{"formula": "YbCuAl", "sg": "P-62m, No. 189", "xc": "r²SCAN", "dip position in the reflection spectrum [nm]": 420, "minimum reflectance of the dip [%]": 46}
{"formula": "ordered SrIn1.5Ga2.5", "sg": "P-4m2, No. 115", "xc": "r²SCAN", "cell volume per atom [Å³/atom]": 24.1}
{"formula": "SrMgAuGa2", "sg": "Imm2", "xc": "r²SCAN", "Im ε_inter at ħω = 0.5 eV": 39, "Im ε_inter at ħω = 0.75 eV": 18, "Im ε_inter at ħω = 1 eV": 19, "Im ε_inter at ħω = 1.25 eV": 15, "Im ε_inter at ħω = 1.5 eV": 18, "Im ε_inter at ħω = 2 eV": 22}
{"formula": "Au5Al", "sg": "C2/m, No. 12", "xc": "r²SCAN", "worst-axis ρ0λ [×10⁻¹⁶ Ω m²]": 12.3}
{"formula": "TlBrCl4", "sg": "C2/c, No. 15", "xc": "r2SCAN+rVV10", "hole effective mass mh* at 4° from [100] [m_e]": 1.4, "hole eff. mass (4° from ab-plane normal) [m_e]": 9.0}
{"formula": "La2Au3Zn4In", "sg": "P-4m2, No. 115", "xc": "r²SCAN", "Vzz(La) [×10²¹ V/m²]": 6.52, "electric field gradient asymmetry η at the lanthanum nucleus": 0.07, "absolute value of eQV_zz/h at the lanthanum nucleus [MHz]": 32.5, "highest ν_NQR(La) [MHz]": 6.95, "Vzz(In) [×10²¹ V/m²]": -11.4, "electric field gradient asymmetry η at the indium nucleus": 0.00}
{"formula": "CsGd2Ag3Te5", "sg": "Cmcm, No. 63", "xc": "HSE06", "computed lowest direct bandgap [eV]": 1.61, "bandgap calculated with spin–orbit coupling (SOC) [eV]": 1.43}
{"formula": "Ag2ZnAl3", "sg": "P4/mmm", "xc": "r²SCAN", "unscreened Drude plasma frequency ħω_p [eV]": 8.36, "minimum unscreened plasma energy over polarizations [eV]": 7.56, "lowest-energy plasmon [eV]": 14.01, "quasi-static Q_LSPR (−ε1/ε2) at 633 nm": 1.4, "solar absorptance at zero transmittance [%]": 16, "luminous transmittance of a 10 nm thick film [%]": 18}